We ran r²SCAN ΔSCF on a vacancy of C next to a vacancy of C in 4H-SiC (P63mc) (4H polytype, charge -2, on the C site with 4 Si at 1.89 Å, atom: Si with 2 C at 2.15 to 2.25 Å and 3 Si at 2.33 to 2.42 Å, 1.0 Å from the defect) (remark: such values missed their lab check; the frozen core may make Si's shifts 10 to 20% too large) and found that its silicon 2p core-electron binding energy minus its value at the same site in the defect-free lattice is -2.02 eV, its Si 2p core-level binding energy shift relative to the average over Si sites in the perfect crystal is -2.01 eV, its initial-state Si 2p binding-energy shift with respect to the corresponding site in the pristine crystal is -1.28 eV and its ΔE$_B$(Si 2p) due to final-state effects (vs. the same site in the pristine host) is -0.74 eV.
We ran HSE06 ΔSCF on a Si atom (bonded to 4 O at 1.60 to 1.63 Å; 5.2 Å into the amorphous SiO2 from the interface) in a stack of SiO2 on Si(001) under 1.5% biaxial tension (remark: atoms' shifts narrowly missed their lab check; one small model of the interface; the frozen core made Si's shifts 12% too large in test molecules; includes this model's interface dipole) and found that its Si 2p XPS peak shift towards higher binding energy from the average position inside the elemental silicon is 4.35 eV.
When a pair made of a vacancy on the oxygen sublattice and a carbon-on-silicon substitution in low quartz (SiO$_2$) (charge -2, atom: Si with 3 O at 1.66 to 1.71 Å and 1 C at 1.82 Å, 1.3 Å from the defect) is calculated with r²SCAN ΔSCF (remark: such values missed their lab check; the frozen core may make Si's shifts 10 to 20% too large), the Si 2p core-level shift relative to the perfect crystal is -3.26 eV, the Si 2p initial-state CLS vs. defect-free bulk is -2.61 eV and the screening contribution to the Si 2p binding-energy shift with respect to the pristine crystal is -0.65 eV.
When a Si atom (bonded to 3 O at 1.60 to 1.85 Å and 1 C at 1.82 Å; 2.7 Å from the defect's centre; 0.6 Å into the amorphous SiO2 from the interface) at an O vacancy (charge +1; spin moment 1 μB; 0.6 Å into the amorphous SiO2 from the interface) in a stack of SiO2 on 4H-SiC(11-20) is calculated with r²SCAN ΔSCF on HSE06 geometries (remark: atoms' shifts narrowly missed their lab check; one small model of the interface; the mean of any spin-split line; the frozen core made Si's shifts 12% too large in test molecules; includes this model's interface dipole), the Si 2p CLS vs. the mean BE inside defect-free 4H-SiC is 2.95 eV.